Calculated properties

| crystal | space group | functional | incompressibility [GPa] |
|---|---|---|---|
| BaSr2O3 | Immm | DFT-LDA | 96 |